Relaxed structures from a DFT study of interstitial Cu at the In core of the Lomer edge dislocation in InP (F-43m)

They can include metastable forms and reference structures, such as a clean host or a free molecule. Learned potentials proposed many of the starting structures, and made any amorphous part.

The defect in the dipole's cell (CuIn280P280, charge -1), relaxed in r2SCAN:
561
Lattice="20.6708 -20.9767 -2.0937 20.6722 20.9767 2.0832 0 0 16.707" pbc="T T T"
In 20.702 -18.759 -0.006
P 22.859 -17.255 -0.007
P 18.737 -17.197 -0.005
In 21.27 -12.77 -0.007
In 25.4 -12.806 -0.007
In 17.21 -12.652 -0.006
In 13.133 -12.457 -0.004
P 27.554 -11.357 -0.009
P 23.352 -11.261 -0.006
P 19.283 -11.204 -0.006
P 11.022 -11.102 -0.004
P 15.232 -11.103 -0.003
In 8.967 -6.95 0.005
In 13.106 -6.93 0.001
In 17.2 -6.838 -0.002
In 21.211 -6.743 -0.006
In 25.368 -6.736 -0.007
In 29.592 -6.662 -0.009
In 33.793 -6.663 -0.008
P 11.026 -5.554 0.012
P 15.117 -5.441 0.001
P 19.131 -5.231 -0.004
P 23.241 -5.226 -0.006
P 27.421 -5.179 -0.007
P 35.963 -5.179 -0.01
P 31.692 -5.076 -0.008
In 9.674 -1.181 0.016
In 12.416 -1.244 -0.007
In 1.559 -0.76 0.003
In 5.707 -0.831 0.014
In 16.327 -0.846 -0.002
In 20.479 -0.765 -0.005
In 24.689 -0.735 -0.005
In 28.953 -0.654 -0.008
In 34.432 -0.654 -0.008
In 38.695 -0.733 -0.011
P 6.934 -5.486 0.057
P 20.229 -20.204 2.082
In 23.125 -15.78 2.081
In 19.011 -15.737 2.083
P 25.283 -14.317 2.08
P 21.116 -14.242 2.082
P 17.116 -14.083 2.082
In 19.302 -9.759 2.083
In 23.372 -9.758 2.082
In 27.553 -9.805 2.08
In 11.029 -9.708 2.089
In 15.223 -9.701 2.086
P 8.924 -8.344 2.094
P 13.124 -8.332 2.089
P 17.274 -8.258 2.086
P 25.456 -8.258 2.081
P 21.316 -8.222 2.083
P 29.619 -8.22 2.08
In 11.017 -4.132 2.091
In 7.056 -4.009 2.107
In 14.987 -4.017 2.086
In 18.904 -3.766 2.084
In 23.02 -3.739 2.082
In 27.27 -3.661 2.082
In 36.112 -3.661 2.079
In 31.692 -3.518 2.08
P 9.07 -2.578 2.075
P 12.967 -2.586 2.089
P 5.246 -2.281 2.09
P 16.791 -2.28 2.085
P 20.881 -2.219 2.083
P 25.045 -2.206 2.083
P 38.337 -2.205 2.077
P 29.361 -2.111 2.08
P 34.021 -2.112 2.08
In 8.508 2.013 2.088
In 13.534 2.009 2.086
In 4.21 2.192 2.091
In 17.831 2.184 2.084
In 22.011 2.213 2.084
In 26.089 2.253 2.082
In 37.298 2.253 2.078
In 29.914 2.749 2.083
In 33.469 2.748 2.077
P 11.021 3.203 2.085
P 6.463 3.609 2.085
P 15.581 3.606 2.083
P 19.853 3.717 2.084
P 23.976 3.777 2.082
P 27.807 4.068 2.083
P 35.577 4.066 2.077
P 31.692 4.465 2.08
In 8.946 8.008 2.086
In 13.099 8.006 2.086
In 17.315 8.168 2.085
In 21.449 8.21 2.08
In 25.503 8.324 2.083
In 29.584 8.521 2.08
P 11.023 9.598 2.085
P 15.162 9.618 2.086
P 19.364 9.714 2.083
P 23.435 9.78 2.077
P 27.482 9.873 2.081
In 25.5 14.126 2.091
In 17.345 14.24 2.085
In 21.499 14.233 2.085
P 23.582 15.746 2.086
P 19.471 15.751 2.084
In 20.702 -18.759 4.169
P 22.859 -17.255 4.168
P 18.737 -17.197 4.171
In 21.271 -12.771 4.172
In 25.4 -12.806 4.167
In 17.211 -12.653 4.171
In 13.137 -12.462 4.173
P 27.554 -11.357 4.168
P 23.352 -11.261 4.17
P 19.284 -11.205 4.171
P 11.025 -11.111 4.174
P 15.233 -11.105 4.173
In 8.951 -6.929 4.174
In 13.097 -6.921 4.173
In 17.194 -6.834 4.172
In 21.208 -6.742 4.17
In 25.367 -6.735 4.169
In 29.592 -6.662 4.168
In 33.792 -6.662 4.168
P 11.019 -5.544 4.174
P 6.932 -5.447 4.174
P 15.111 -5.436 4.173
P 19.128 -5.23 4.172
P 23.24 -5.226 4.17
P 27.42 -5.178 4.17
P 35.963 -5.179 4.167
P 31.692 -5.076 4.168
In 9.651 -1.223 4.174
In 12.391 -1.22 4.173
In 1.562 -0.761 4.176
In 5.717 -0.838 4.174
In 16.324 -0.845 4.173
In 20.478 -0.764 4.171
In 24.689 -0.735 4.172
In 28.952 -0.653 4.168
In 34.432 -0.653 4.168
In 38.695 -0.733 4.165
P 7.933 0.614 4.174
P 14.109 0.614 4.173
P 3.751 0.742 4.176
P 18.29 0.739 4.172
P 22.483 0.77 4.172
P 26.689 0.84 4.17
P 36.696 0.841 4.167
P 30.574 1.373 4.171
P 32.807 1.371 4.166
In 11.022 4.803 4.173
In 6.659 5.104 4.175
In 15.386 5.101 4.172
In 19.589 5.191 4.171
In 23.702 5.238 4.17
In 27.695 5.499 4.17
In 35.692 5.497 4.165
In 31.693 5.816 4.168
P 8.923 6.438 4.174
P 13.122 6.436 4.173
P 17.433 6.658 4.173
P 21.598 6.734 4.168
P 25.596 6.893 4.17
P 29.588 7.13 4.168
P 33.798 7.129 4.166
In 11.022 11.164 4.174
In 15.161 11.17 4.174
In 19.339 11.216 4.172
In 23.407 11.213 4.174
In 27.492 11.271 4.171
P 17.257 12.718 4.173
P 25.438 12.71 4.178
P 13.095 12.756 4.174
P 21.396 12.753 4.172
In 19.69 17.239 4.173
In 23.805 17.212 4.174
P 21.829 18.759 4.172
In 7.056 -4.008 6.241
P 20.228 -20.202 6.258
In 23.127 -15.785 6.259
In 19.012 -15.738 6.26
P 25.28 -14.314 6.256
P 21.118 -14.245 6.26
P 17.117 -14.084 6.259
In 19.302 -9.758 6.258
In 23.372 -9.758 6.258
In 27.553 -9.804 6.256
In 11.029 -9.708 6.258
In 15.223 -9.701 6.259
P 8.924 -8.344 6.254
P 13.124 -8.331 6.258
P 17.273 -8.258 6.258
P 25.456 -8.257 6.257
P 21.317 -8.222 6.258
P 29.619 -8.22 6.256
In 11.017 -4.132 6.256
In 14.987 -4.016 6.26
In 18.904 -3.766 6.26
In 23.02 -3.739 6.258
In 27.27 -3.661 6.258
In 36.112 -3.661 6.255
In 31.692 -3.518 6.257
P 9.07 -2.577 6.273
P 12.967 -2.586 6.258
P 5.246 -2.281 6.259
P 16.791 -2.28 6.26
P 20.881 -2.219 6.259
P 25.045 -2.206 6.259
P 38.337 -2.205 6.254
P 29.361 -2.111 6.257
P 34.021 -2.112 6.257
In 8.508 2.013 6.259
In 13.535 2.009 6.26
In 4.21 2.192 6.26
In 17.831 2.185 6.259
In 22.011 2.214 6.26
In 26.089 2.254 6.259
In 37.297 2.254 6.255
In 33.469 2.749 6.254
In 29.914 2.75 6.26
P 11.021 3.203 6.262
P 6.463 3.609 6.264
P 15.581 3.607 6.262
P 19.854 3.719 6.261
P 23.976 3.778 6.259
P 27.807 4.07 6.26
P 35.576 4.067 6.254
P 31.692 4.466 6.257
In 8.946 8.008 6.261
In 13.098 8.006 6.261
In 17.313 8.167 6.261
In 21.441 8.201 6.26
In 25.503 8.322 6.26
In 29.584 8.518 6.257
P 11.022 9.598 6.262
P 15.16 9.618 6.262
P 19.361 9.713 6.26
P 23.427 9.766 6.26
P 27.482 9.869 6.258
In 25.516 14.142 6.258
In 17.344 14.24 6.261
In 21.501 14.233 6.26
P 23.582 15.745 6.259
P 19.471 15.75 6.26
In 20.703 -18.76 8.347
P 22.863 -17.26 8.348
P 18.738 -17.198 8.348
In 21.27 -12.77 8.347
In 25.399 -12.805 8.345
In 17.21 -12.652 8.347
P 27.554 -11.356 8.344
P 23.352 -11.26 8.347
P 19.283 -11.204 8.346
P 15.232 -11.103 8.348
In 8.967 -6.95 8.343
In 13.105 -6.929 8.346
In 17.199 -6.838 8.347
In 21.211 -6.743 8.347
In 25.368 -6.736 8.346
In 29.592 -6.662 8.345
In 33.793 -6.663 8.345
P 11.025 -5.554 8.336
P 6.934 -5.486 8.291
P 15.117 -5.441 8.345
P 19.131 -5.231 8.347
P 23.241 -5.226 8.346
P 27.421 -5.178 8.347
P 35.963 -5.179 8.343
P 31.692 -5.076 8.345
In 9.674 -1.181 8.333
In 1.559 -0.76 8.349
In 5.707 -0.831 8.334
In 16.327 -0.845 8.347
In 20.479 -0.765 8.347
In 24.689 -0.735 8.348
In 28.952 -0.653 8.345
In 34.432 -0.653 8.345
In 38.694 -0.733 8.342
P 3.745 0.749 8.349
P 18.29 0.74 8.348
P 22.483 0.771 8.348
P 26.689 0.84 8.346
P 36.696 0.841 8.344
P 30.574 1.373 8.348
P 32.807 1.371 8.342
In 11.022 4.806 8.348
In 6.656 5.111 8.348
In 15.387 5.103 8.349
In 23.703 5.238 8.348
In 27.695 5.499 8.349
In 35.692 5.497 8.343
In 31.693 5.816 8.346
P 25.596 6.893 8.35
P 29.588 7.13 8.347
P 33.799 7.129 8.346
In 11.022 11.164 8.35
In 19.339 11.216 8.348
In 23.407 11.213 8.346
In 27.492 11.271 8.345
P 17.257 12.718 8.349
P 25.437 12.71 8.339
P 21.396 12.753 8.348
In 19.69 17.239 8.348
In 23.804 17.212 8.343
P 21.829 18.759 8.347
In 13.133 -12.457 8.35
P 11.022 -11.102 8.351
In 12.416 -1.244 8.354
P 7.926 0.62 8.358
P 14.107 0.613 8.351
In 19.59 5.192 8.351
P 8.922 6.44 8.35
P 13.123 6.438 8.35
P 17.434 6.659 8.351
P 21.598 6.734 8.351
In 15.161 11.17 8.35
P 13.095 12.756 8.351
In 6.991 -4.022 10.303
P 20.234 -20.204 10.435
In 23.126 -15.783 10.434
In 19.011 -15.737 10.436
P 25.279 -14.312 10.434
P 21.117 -14.243 10.436
P 17.116 -14.083 10.436
In 19.303 -9.759 10.435
In 23.373 -9.758 10.435
In 27.553 -9.804 10.433
In 11.027 -9.704 10.441
In 15.225 -9.703 10.436
P 8.921 -8.336 10.439
P 13.125 -8.332 10.435
P 17.275 -8.258 10.435
P 25.457 -8.257 10.434
P 21.317 -8.222 10.435
P 29.62 -8.22 10.433
In 11.038 -4.162 10.424
In 15.008 -4.032 10.436
In 18.909 -3.768 10.436
In 23.023 -3.74 10.435
In 27.271 -3.662 10.435
In 36.112 -3.661 10.432
In 31.693 -3.518 10.434
P 12.978 -2.609 10.432
P 5.228 -2.268 10.424
P 16.796 -2.281 10.436
P 20.884 -2.219 10.435
P 25.047 -2.206 10.436
P 38.336 -2.205 10.431
P 29.362 -2.111 10.433
P 34.022 -2.112 10.434
In 8.506 2.038 10.432
In 13.537 2.01 10.436
In 4.213 2.184 10.444
In 17.832 2.185 10.436
In 22.012 2.214 10.437
In 26.09 2.253 10.436
In 37.298 2.253 10.432
In 29.915 2.749 10.437
In 33.47 2.748 10.431
P 11.022 3.207 10.439
P 6.456 3.619 10.439
P 15.582 3.608 10.438
P 19.854 3.718 10.439
P 23.977 3.777 10.436
P 27.808 4.068 10.437
P 35.578 4.066 10.432
P 31.693 4.465 10.434
In 8.946 8.009 10.438
In 13.099 8.007 10.438
In 17.316 8.168 10.439
In 21.449 8.21 10.44
In 25.504 8.324 10.437
In 29.584 8.521 10.435
P 11.023 9.599 10.439
P 15.162 9.619 10.439
P 19.364 9.715 10.438
P 23.435 9.78 10.443
P 27.482 9.873 10.435
In 25.5 14.126 10.426
In 17.345 14.24 10.438
In 21.499 14.233 10.435
P 23.582 15.746 10.431
P 19.471 15.751 10.436
P 9.075 -2.595 10.457
In 20.703 -18.76 12.524
P 22.863 -17.26 12.52
P 18.738 -17.197 12.525
In 21.27 -12.77 12.524
In 25.4 -12.805 12.523
In 17.21 -12.652 12.524
In 13.135 -12.458 12.527
P 27.554 -11.356 12.522
P 23.352 -11.26 12.524
P 19.284 -11.204 12.524
P 11.023 -11.104 12.527
P 15.232 -11.102 12.526
In 8.949 -6.942 12.528
In 13.114 -6.936 12.527
In 17.204 -6.841 12.525
In 21.212 -6.744 12.524
In 25.369 -6.736 12.523
In 29.593 -6.662 12.522
In 33.794 -6.663 12.522
P 11.028 -5.559 12.528
P 6.974 -5.371 12.528
P 15.121 -5.443 12.527
P 19.132 -5.231 12.525
P 23.243 -5.226 12.523
P 27.422 -5.179 12.523
P 35.966 -5.179 12.52
P 31.693 -5.076 12.522
Cu 8.532 -3.466 12.528
In 12.483 -1.268 12.527
In 9.761 -1.045 12.528
In 5.736 -0.864 12.528
In 1.567 -0.761 12.53
In 16.345 -0.848 12.526
In 20.485 -0.766 12.525
In 24.692 -0.735 12.525
In 28.953 -0.654 12.522
In 34.433 -0.654 12.522
In 38.697 -0.734 12.519
P 7.92 0.645 12.527
P 14.129 0.621 12.527
P 3.77 0.725 12.529
P 18.3 0.743 12.525
P 22.487 0.771 12.525
P 26.691 0.84 12.523
P 36.698 0.84 12.521
P 30.575 1.372 12.525
P 32.809 1.371 12.519
In 11.022 4.809 12.527
In 6.656 5.113 12.528
In 15.387 5.104 12.526
In 19.59 5.192 12.527
In 23.704 5.237 12.525
In 27.696 5.499 12.525
In 35.692 5.498 12.519
In 31.694 5.816 12.522
P 8.922 6.441 12.527
P 13.123 6.439 12.527
P 17.434 6.659 12.527
P 21.599 6.733 12.526
P 25.598 6.893 12.525
P 29.589 7.131 12.522
P 33.799 7.13 12.521
In 11.023 11.165 12.527
In 15.163 11.171 12.528
In 19.344 11.217 12.526
In 23.423 11.229 12.532
In 27.494 11.271 12.523
P 17.26 12.718 12.526
P 25.457 12.737 12.535
P 13.097 12.756 12.527
P 21.402 12.756 12.525
In 19.687 17.238 12.525
In 23.79 17.214 12.516
P 21.822 18.765 12.523
P 20.228 -20.202 14.613
In 23.127 -15.785 14.61
In 19.011 -15.737 14.613
P 25.28 -14.314 14.611
P 21.118 -14.244 14.612
P 17.117 -14.083 14.613
In 19.303 -9.759 14.613
In 23.373 -9.758 14.613
In 27.553 -9.805 14.61
In 11.027 -9.704 14.614
In 15.225 -9.703 14.616
P 8.921 -8.336 14.617
P 13.125 -8.332 14.618
P 17.275 -8.258 14.615
P 25.457 -8.257 14.612
P 21.317 -8.222 14.613
P 29.62 -8.22 14.61
In 11.039 -4.162 14.632
In 15.008 -4.032 14.618
In 18.909 -3.769 14.615
In 23.022 -3.74 14.612
In 27.271 -3.662 14.612
In 36.112 -3.662 14.609
In 31.693 -3.518 14.61
P 9.076 -2.595 14.598
P 12.978 -2.609 14.622
P 5.228 -2.268 14.632
P 16.796 -2.282 14.616
P 20.884 -2.219 14.614
P 25.047 -2.207 14.613
P 38.336 -2.205 14.607
P 29.362 -2.112 14.61
P 34.022 -2.112 14.61
In 8.506 2.038 14.623
In 13.537 2.01 14.617
In 4.213 2.184 14.615
In 17.832 2.185 14.614
In 22.012 2.214 14.614
In 26.09 2.253 14.612
In 37.298 2.254 14.609
In 29.915 2.749 14.613
In 33.47 2.748 14.608
P 11.022 3.208 14.615
P 6.456 3.619 14.618
P 15.582 3.608 14.614
P 19.855 3.718 14.615
P 23.977 3.777 14.613
P 27.808 4.068 14.613
P 35.577 4.067 14.608
P 31.693 4.465 14.61
In 8.946 8.01 14.616
In 13.099 8.007 14.616
In 17.316 8.168 14.615
In 21.448 8.208 14.613
In 25.506 8.323 14.614
In 29.585 8.518 14.611
P 11.023 9.599 14.616
P 15.163 9.619 14.616
P 19.365 9.715 14.614
P 23.436 9.775 14.614
P 27.484 9.872 14.612
In 17.348 14.24 14.615
In 21.507 14.234 14.613
In 25.531 14.178 14.612
P 19.477 15.751 14.614
P 23.586 15.76 14.612
In 6.992 -4.021 14.753
P 7.926 0.62 16.697
P 14.108 0.613 16.702
P 3.744 0.749 16.709
P 18.29 0.739 16.702
P 22.483 0.77 16.702
P 26.689 0.84 16.7
P 36.696 0.841 16.697
P 30.574 1.372 16.701
P 32.808 1.37 16.696
In 11.023 4.806 16.706
In 6.656 5.111 16.708
In 15.387 5.103 16.703
In 19.59 5.192 16.703
In 23.704 5.238 16.701
In 27.696 5.499 16.702
In 35.692 5.498 16.696
In 31.694 5.816 16.699
P 8.923 6.44 16.704
P 13.123 6.438 16.704
P 17.434 6.659 16.703
P 21.599 6.733 16.701
P 25.598 6.893 16.702
P 29.589 7.131 16.7
P 33.799 7.13 16.698
In 11.023 11.165 16.704
In 15.163 11.171 16.705
In 19.344 11.217 16.702
In 23.423 11.229 16.695
In 27.494 11.271 16.7
P 17.26 12.718 16.703
P 25.457 12.736 16.689
P 13.097 12.756 16.704
P 21.402 12.756 16.702
In 19.687 17.238 16.703
In 23.79 17.214 16.708
P 21.822 18.765 16.703
